trigonal As1 Mn1 Mo1 P1 [P3m1, no. 156] by MACE-MPA-0 (machine-learned potential) (remark: not the ground state; without LO-TO splitting) → highest optical phonon frequency at Γ 350 cm^-1
CsSbP2O8 [P-3], +1.6% uniaxial strain along [0001] by GW (G₀W₀@PBE) → calculated band-gap energy 6.0 eV
rhombohedral C1 Ge4 Si4 Zr1 [R3m, no. 160] by LDA+SOC → DOS near E<sub>F</sub> (about ±0.2 eV) 0.471 states/eV per atom
hexagonal Mo1 S2 Se2 W1 [P-6m2, no. 187], +3% biaxial strain in the (0001) plane by vdW-DF → E<sub>strained</sub> − E<sub>unstrained</sub> 24.35 meV per atom, average in-plane normal stress (+ tensile, − compressive) 5.759 GPa
trigonal Ga4 S2 Se1 Te1 [P3m1, no. 156] by rVV10 → calculated band-gap energy 0.2 eV
monoclinic Ni1 Pd1 Si2 [P2<sub>1</sub>/m, no. 11], +0.75% biaxial strain in the (001) plane by DFT (PBEsol) → maximum distance from Si to its first-shell neighbors 2.746 Å, lattice strain perpendicular to the (001) planes -0.532 %
hexagonal Co6 Mo1 W1 [P-6m2, no. 187], at 5 GPa by DFT (PBEsol) → atomic volume 11 Å^3/atom
Hf2 S3 Se4 Sn2 Te1, 2D form, +2% biaxial strain in its plane by HSE06@PBE → electron affinity χ 5.6 eV